Simulation summary

According to r2SCAN ΔSCF with a full core hole, H2N–Si–O–Si(CH2)–NH2 dimers at +2% strain has a O 1s shift of -0.60 eV and a Si 2p shift of the right atom of 1.51 eV.
According to VASP (PBE, half hole), the Cl–Si(O)(O)–O–Si–CH3 surface dimer (ε = +1%) has a O 1s shift of -0.43 eV, a Si 2p shift of the left atom of 3.89 eV and a Si 2p shift of the right atom of 1.25 eV.
According to r2SCAN ΔSCF with a full core hole, the F–Si(O)–O–Si–CH3 surface dimer (ε = +0.5%) has a O 1s shift of -0.53 eV and a Si 2p shift of the right atom of 1.09 eV.
At the VASP (PBE, initial state) level, H–Si–O–Si(O)(O)–OH dimers at +2% strain shows a O 1s shift of -0.24 eV, a Si 2p shift of the left atom of 0.46 eV and a Si 2p shift of the right atom of 1.59 eV.
At the VASP (PBE, half hole) level, H2P–Si(O)–Si–H dimers at +0.5% strain shows a O 1s shift of -1.71 eV and a Si 2p shift of the left atom of 0.58 eV.
According to Quantum ESPRESSO (PBE, equivalent core), the HO–Si(NH)–S–Si–SH dimer configuration under an applied strain of +0.5% has a O 1s shift of -0.52 eV and a Si 2p shift of the right atom of 0.96 eV.
At the Quantum ESPRESSO (PBE, equivalent core) level, the H–Si–NH–Si(O)–CN surface dimer (ε = −1%) shows a O 1s shift of -1.07 eV and a Si 2p shift of the right atom of 1.82 eV.
At the VASP (PBE, half hole) level, H3CO–Si–O–Si–Br dimers at +1.5% strain shows a O 1s shift of -0.36 eV and a Si 2p shift of the right atom of 1.52 eV.
At the Quantum ESPRESSO (PBE, equivalent core) level, HO–Si(CH2)–O–Si–CCH dimers at +1.5% strain shows a O 1s shift of 0.25 eV and a Si 2p shift of the right atom of 1.46 eV.
At the Quantum ESPRESSO (PBE, equivalent core) level, the Cl–Si–O–Si(O)–H surface dimer (strain ε = +1.2%) shows a O 1s shift of -0.47 eV and a Si 2p shift of the left atom of 1.73 eV.
According to VASP (PBE, initial state), a surface of H2N–Si–O–Si(NH)–H dimers (strain ε = +1.5%) has a O 1s shift of -0.27 eV, a N 1s shift of -0.30 eV, a Si 2p shift of the left atom of 0.58 eV and a Si 2p shift of the right atom of 0.39 eV.
At the Quantum ESPRESSO (PBE, equivalent core) level, F–Si(O)–Si–OH dimers shows a O 1s shift of -0.11 eV, a Si 2p shift of the left atom of 1.42 eV and a Si 2p shift of the right atom of 0.72 eV.
According to VASP (PBE, half hole), a surface of H2N–Si–O–Si(O)–F dimers (strain ε = +0.5%) has a O 1s shift of -0.77 eV and a Si 2p shift of the right atom of 2.25 eV.
At the VASP (PBE, initial state) level, the H3C–Si–Si(O)(O)–OH surface dimer shows a O 1s shift of 0.11 eV, a Si 2p shift of the left atom of 0.00 eV and a Si 2p shift of the right atom of 1.51 eV.
According to VASP (PBE, half hole), Cl–Si(O)(O)–CH2–Si–OH dimers at +0.5% strain has a O 1s shift of -0.09 eV and a Si 2p shift of the right atom of 1.18 eV.
At the Quantum ESPRESSO (PBE, equivalent core) level, the HO–Si(NH)(O)–CH2–Si–PH2 dimer on a +2% strained surface shows a O 1s shift of 0.40 eV and a Si 2p shift of the left atom of 2.82 eV.